DFT results

MACE-MPA-0 (machine-learned potential) run on TiCo4Ge6 (space group I-42m) finished: isotropic shear modulus μ (Hill approximation) = 60.65 GPa, VRH Young's modulus = 160.8 GPa, elastic constant C11 = 254.1 GPa, elastic constant C12 = 90.78 GPa, elastic constant C13 = 111.6 GPa, elastic constant C33 = 245.2 GPa
MACE-MPA-0 (machine-learned potential) run on Sc4HfN4 (space group R-3m) finished: isotropic shear modulus μ (Hill approximation) = 105.0 GPa, VRH Young's modulus = 260.8 GPa, elastic constant C11 = 356.2 GPa, elastic constant C12 = 88.98 GPa, elastic constant C13 = 73.11 GPa, elastic constant C33 = 333.4 GPa
MACE-MPA-0 (machine-learned potential) run on neptunium monophosphide (NpP) (space group Pm-3m) finished: isotropic shear modulus μ (Hill approximation) = 27.08 GPa, VRH Young's modulus = 75.82 GPa, elastic constant C11 = 171.4 GPa, elastic constant C12 = 103.5 GPa, elastic constant C44 = 23.27 GPa, Voigt-Reuss-Hill Poisson ratio ν_VRH = 0.400
PET-OMat-S (machine-learned potential) run on WSiC2 (space group R3m) finished: isotropic shear modulus μ (Hill approximation) = 79.55 GPa, VRH Young's modulus = 212.6 GPa, elastic constant C11 = 337.0 GPa, elastic constant C12 = 166.7 GPa, elastic constant C13 = 121.0 GPa, elastic constant C33 = 460.8 GPa
MACE-MPA-0 (machine-learned potential) run on ordered CaZn0.5Cd0.5As0.75P0.25 (space group Pm) finished: isotropic shear modulus μ (Hill approximation) = 19.93 GPa, VRH Young's modulus = 52.23 GPa, highest Gamma-point phonon wavenumber of the calculated cell = 218.1 1/cm, alloy formation enthalpy from the P2/m parent compounds Ca2ZnCdP2 and Ca2ZnCdAs2 = 4.832 meV atom⁻¹, Voigt-Reuss-Hill Poisson ratio ν_VRH = 0.310, longitudinal sound speed in the polycrystalline material = 4.080 km s⁻¹
GGA-PBEsol run on In2Al2BAs5 (space group R3m) finished: isotropic shear modulus μ (Hill approximation) = 32.10 GPa, VRH Young's modulus = 83.29 GPa, elastic constant C11 = 107.3 GPa, elastic constant C12 = 47.63 GPa, elastic constant C13 = 40.17 GPa, elastic constant C33 = 150.5 GPa
MACE-MPA-0 (machine-learned potential) run on NaSi3Ge3 (space group Cmc2_1) (remark: doubtful: it relaxed to a cell whose proportions differ from the given one's by over 8%) finished: isotropic shear modulus μ (Hill approximation) = 28.61 GPa, VRH Young's modulus = 73.78 GPa, highest Gamma-point phonon wavenumber of the calculated cell = 335.3 1/cm, alloy formation enthalpy from the Cmcm parent compounds NaSi6 and NaGe6 = 20.11 meV atom⁻¹, Voigt-Reuss-Hill Poisson ratio ν_VRH = 0.289, longitudinal sound speed in the polycrystalline material = 5.094 km s⁻¹
Stillinger-Weber (force field) run on ordered ZnSe0.5Te0.5 (space group I-42d) finished: isotropic shear modulus μ (Hill approximation) = 31.97 GPa, VRH Young's modulus = 83.94 GPa, elastic constant C11 = 106.5 GPa, elastic constant C12 = 56.67 GPa, elastic constant C13 = 59.17 GPa, elastic constant C33 = 109.4 GPa
PET-OMat-S (machine-learned potential) run on Y2Zr2BiSb (space group Cmcm) finished: isotropic shear modulus μ (Hill approximation) = 37.10 GPa, VRH Young's modulus = 95.80 GPa, highest Gamma-point phonon wavenumber of the calculated cell = 207.2 1/cm, alloy formation enthalpy from the I4/mmm parent compounds YZrSb and YZrBi = 3.124 meV atom⁻¹, Voigt-Reuss-Hill Poisson ratio ν_VRH = 0.291, longitudinal sound speed in the polycrystalline material = 4.138 km s⁻¹
PET-OMat-S (machine-learned potential) run on Rb2PBr5 (space group I4mm) finished: isotropic shear modulus μ (Hill approximation) = 4.85 GPa, VRH Young's modulus = 12.34 GPa, elastic constant C11 = 15.58 GPa, elastic constant C12 = 4.96 GPa, elastic constant C13 = 6.36 GPa, elastic constant C33 = 15.02 GPa
SevenNet-l3i5 (machine-learned potential) run on Al3PAs2 (space group C2/m) finished: isotropic shear modulus μ (Hill approximation) = 34.25 GPa, VRH Young's modulus = 90.67 GPa, Voigt-Reuss-Hill Poisson ratio ν_VRH = 0.324, longitudinal sound speed in the polycrystalline material = 5.663 km s⁻¹, transverse elastic wave velocity in the polycrystal = 2.891 km s⁻¹, elastic Debye temperature θ_D = 370.2 K
MACE-MPA-0 (machine-learned potential) run on Fe12PdPt3 (space group Im-3m) finished: isotropic shear modulus μ (Hill approximation) = 45.29 GPa, VRH Young's modulus = 124.2 GPa, highest Gamma-point phonon wavenumber of the calculated cell = 207.6 1/cm, alloy formation enthalpy from the Pm-3m parent compounds Fe3Pt and Fe3Pd = 1.322 meV atom⁻¹, Voigt-Reuss-Hill Poisson ratio ν_VRH = 0.371
PET-OMat-S (machine-learned potential) run on Ca10LiIn (space group P-1) finished: isotropic shear modulus μ (Hill approximation) = 8.50 GPa, VRH Young's modulus = 22.04 GPa, highest Gamma-point phonon wavenumber of the calculated cell = 249.0 1/cm, alloy formation enthalpy from the C2/m parent compounds Ca5In and Ca5Li = -0.731 meV atom⁻¹, Voigt-Reuss-Hill Poisson ratio ν_VRH = 0.296, longitudinal sound speed in the polycrystalline material = 3.943 km s⁻¹
PET-OMat-S (machine-learned potential) run on SrZnBiH (space group P3m1) finished: isotropic shear modulus μ (Hill approximation) = 23.56 GPa, VRH Young's modulus = 58.71 GPa, elastic constant C11 = 84.98 GPa, elastic constant C12 = 29.50 GPa, elastic constant C13 = 19.69 GPa, elastic constant C33 = 52.07 GPa
PET-OMat-S (machine-learned potential) run on SrZnSi (space group P-6m2) finished: isotropic shear modulus μ (Hill approximation) = 35.84 GPa, VRH Young's modulus = 86.34 GPa, elastic constant C11 = 118.2 GPa, elastic constant C12 = 27.06 GPa, elastic constant C13 = 19.11 GPa, elastic constant C33 = 80.59 GPa
MACE-MPA-0 (machine-learned potential) run on Pd3Au3InSb (space group Pm) finished: isotropic shear modulus μ (Hill approximation) = 18.22 GPa, VRH Young's modulus = 51.83 GPa, highest Gamma-point phonon wavenumber of the calculated cell = 141.9 1/cm, alloy formation enthalpy from the P-6m2 parent compounds Pd6InSb and Au6InSb = -33.57 meV atom⁻¹, Voigt-Reuss-Hill Poisson ratio ν_VRH = 0.422, longitudinal sound speed in the polycrystalline material = 3.201 km s⁻¹
r²SCAN run on Ti3RhCo4Ir4 (space group P2/m) finished: isotropic shear modulus μ (Hill approximation) = 108.0 GPa, VRH Young's modulus = 278.1 GPa, alloy formation enthalpy from the P2/m parent compounds Ti3RhCo8 and Ti3RhIr8 = -4.759 meV atom⁻¹, Voigt-Reuss-Hill Poisson ratio ν_VRH = 0.288, longitudinal sound speed in the polycrystalline material = 5.289 km s⁻¹, transverse elastic wave velocity in the polycrystal = 2.888 km s⁻¹
PET-OMAD-S (machine-learned potential) run on In3Ga3PAs5 (space group Cm) finished: isotropic shear modulus μ (Hill approximation) = 30.22 GPa, VRH Young's modulus = 77.48 GPa, Voigt-Reuss-Hill Poisson ratio ν_VRH = 0.282, H_V (empirical estimate) = 4.564 GPa
MACE-MPA-0 (machine-learned potential) run on Sr3PbO5 (space group P-43m) finished: isotropic shear modulus μ (Hill approximation) = 15.28 GPa, VRH Young's modulus = 42.88 GPa, elastic constant C11 = 87.68 GPa, elastic constant C12 = 66.36 GPa, elastic constant C44 = 19.46 GPa, highest Gamma-point phonon wavenumber of the calculated cell = 561.8 1/cm
PET-OMat-S (machine-learned potential) run on Ca8Rh (space group Fm-3m) finished: isotropic shear modulus μ (Hill approximation) = 8.55 GPa, VRH Young's modulus = 22.21 GPa, elastic constant C11 = 25.06 GPa, elastic constant C12 = 15.07 GPa, elastic constant C44 = 12.25 GPa, Voigt-Reuss-Hill Poisson ratio ν_VRH = 0.299
r²SCAN run on ordered AlSb0.25P0.75 (space group P-43m) finished: isotropic shear modulus μ (Hill approximation) = 45.49 GPa, VRH Young's modulus = 114.5 GPa, highest Gamma-point phonon wavenumber of the calculated cell = 412.7 1/cm, alloy formation enthalpy from the F-43m parent compounds AlP and AlSb = 64.93 meV atom⁻¹, Voigt-Reuss-Hill Poisson ratio ν_VRH = 0.259, H_V (empirical estimate) = 6.870 GPa
GGA-PBEsol run on ordered PbS0.625Se0.375 (space group Cm) finished: isotropic shear modulus μ (Hill approximation) = 31.64 GPa, VRH Young's modulus = 80.14 GPa, Voigt-Reuss-Hill Poisson ratio ν_VRH = 0.267
MACE-MPA-0 (machine-learned potential) run on MgY2MnB (space group P4/mmm) finished: isotropic shear modulus μ (Hill approximation) = 28.01 GPa, VRH Young's modulus = 69.06 GPa, elastic constant C11 = 130.3 GPa, elastic constant C12 = 15.64 GPa, elastic constant C13 = 11.90 GPa, elastic constant C33 = 67.47 GPa
Stillinger-Weber (force field) run on ordered Cd0.4Hg0.4Zn0.2Se0.4S0.6 (space group Cm) finished: isotropic shear modulus μ (Hill approximation) = 29.63 GPa, VRH Young's modulus = 76.79 GPa, highest Gamma-point phonon wavenumber of the calculated cell = 416.7 1/cm, alloy formation enthalpy from the Cm parent compounds Cd2Hg2ZnS5 and Cd2Hg2ZnSe5 = 6.344 meV atom⁻¹, Voigt-Reuss-Hill Poisson ratio ν_VRH = 0.296, longitudinal sound speed in the polycrystalline material = 4.035 km s⁻¹